Formula, Space group, Case, Functional, Remark, Result
"β-Ga₂O₃(010) slab in vacuum (10 cation layers, bulk space group C2/m)", -, "indexed with a = 12.2 Å, b = 3.0 Å, c = 5.8 Å, 2 × (3 O → 2 N) per face per 69 Å² cell", r²SCAN+rVV10, not checked against measurements; it may have no barrier to the lower form; only metastable, mean cation–anion bond length in cation layer 1 (numbered from the higher-vacuum-level side) 1.873 angstrom; mean cation–anion bond length in cation layer 2 (numbered from the higher-vacuum-level side) 1.926 angstrom; mean cation–anion bond length in cation layer 3 (numbered from the higher-vacuum-level side) 1.895 angstrom; mean cation–anion bond length in cation layer 4 (numbered from the higher-vacuum-level side) 1.924 angstrom; mean cation–anion bond length in cation layer 5 (numbered from the higher-vacuum-level side) 1.928 angstrom; mean cation–anion bond length in cation layer 6 (numbered from the higher-vacuum-level side) 1.928 angstrom
NiSi₂, "Fm3̄m, No. 225", neutral V_Si, RPBE on r²SCAN geometries, not checked against measurements, E_form vs. elemental bulk Si 0.59 eV
In on Si's site with added H near the interface of pseudomorphic Si0.75Ge0.25 on Si(001), -, distance from interface 1 into the Si₀.₇₅Ge₀.₂₅: 3.4 Å, TASK, one site in one model; shallow levels aren't counted, "q (E_VBM ≤ EF ≤ E_CBM, Si₀.₇₅Ge₀.₂₅) 0.00 e"
"indium zinc oxide (amorphous, 1 In per 2 Zn)", -, "O atom (bonded to 1 In and 3 Zn; 3.93 Å from the defect) at interstitial H (charge -1; as a hydroxyl; nearest metals Zn at 2.3 Å, In at 2.4 Å, Zn at 2.5 Å, Zn at 2.6 Å and In at 3.1 Å)", LAK on r²SCAN geometries, "such values missed their lab check; a learned potential made the glass; it may ionize in a larger cell; metals trap two of the electrons, and in HSE06 such forms are almost never as stable as charge +1; includes a lasting rearrangement of the glass", C_Q(¹⁷O) -2.70 MHz
ZnInGaO₄, "R3m, No. 160", "Co_In, ordered approximant, q = +1 defect with 1 unpaired e⁻, 1E20 defects/cc, free-carrier scattering not included", r²SCAN + T-matrix and Boltzmann transport, "this method missed its lab check on dopants that give free carriers; leaves out scattering by the defect's spin or reorientation; the change in the bonds probably reaches beyond the atoms calculated; the real, disordered material conducts heat much less well", "average phonon-defect relaxation rate 1/τ at 0.5 THz, mass mismatch only 0.0037 ns⁻¹; average phonon-defect relaxation rate 1/τ at 1 THz, mass mismatch only 0.057 ns⁻¹; average phonon-defect relaxation rate 1/τ at 1.5 THz, mass mismatch only 0.29 ns⁻¹; average phonon-defect relaxation rate 1/τ at 2 THz, mass mismatch only 0.68 ns⁻¹; average phonon-defect relaxation rate 1/τ at 3 THz, mass mismatch only 12 ns⁻¹; average phonon-defect relaxation rate 1/τ at 4 THz, mass mismatch only 13 ns⁻¹"
ordered Hf₀.₅Zr₀.₅O₂, "Pc, No. 7", "Mg_Hf–Hᵢ pair, polar orthorhombic phase, Hf and Zr in alternate (001) planes, charge 0, spin 1/2, about C1 symmetry, nucleus: Zr with 7 O at 2.02 to 2.28 Å, 2.27 Å from the atom with the most spin", PBEsol on HSE06 geometries, this charge is never the stable one; the isotropic part lacks core polarization, Zr-91 spin-dipolar hyperfine constant A_dip (A∥ = A_iso + 2A_dip) 0.33 MHz
"hydroxylated monoclinic HfO₂(001), with 7.6 bridging OH per nm²", -, "reaction O-H* + O-Si(SiCl3)Cl2* → (O)2Si(SiCl3)Cl* + HCl (later ligand exchange; following O-H* + Si2Cl6 → O-Si(SiCl3)Cl2* + HCl; the grafted Si is bonded to two O and one OH of the surface; SiCl3 = trichlorosilyl), 1.06 nm² supercell", HSE06-D3(BJ)//r²SCAN+rVV10, r2SCAN+rVV10 missed its lab check on barriers; the products lie above the transition state; the saddle covers only part of the step; the saddle may be that of another motion, Ea 1.31 eV
"CoCp(CO)2 adsorbed on bare TiN(111), ending in Ti", -, "non-dissociative adsorption, θ = 1.08 nm⁻²", rev-vdW-DF2, "partly dissociated, with a bond stretched by over 18%", shortest bond from adsorbate Co to surface Ti 2.47 angstrom